When the breaking of the Si-Ge bond in a cluster model of SiGe, SiH3-GeH3, on reaction with HF in the aqueous phase (3 further explicit waters, etchant at 1 mol/L, associative path) is calculated with r2SCAN-D4/SMD//B3LYP-D4 (remark: this method missed its lab check; ωB97M-V's barriers for Ge and SiGe are far above those from measured etch rates), the Δ‡G at 25 °C (greatest increase from the reactants or any preceding local minimum) is 82.4 kJ mol⁻¹ and the common logarithm of the transition-state theory (TST) rate per bond per second in 1 molar etchant at 25 °C is -1.6.
When Si–N bond scission by aqueous HF in the presence of H3O⁺ for the SiH(NH2)2–NHSiH3 cluster model of H-rich SiN_x or polysilazane (3 further explicit waters, etchant at 1 mol/L, its parts already together, an alternative to the lowest path found, associative path) is calculated with ωB97M-V/C-PCM//B3LYP-D4 (remark: this method missed its lab check; ωB97M-V's Si-N barriers are far below those from measured etch rates), the Δ‡G at 25 °C (greatest increase from the reactants or any preceding local minimum) is 33.5 kJ mol⁻¹.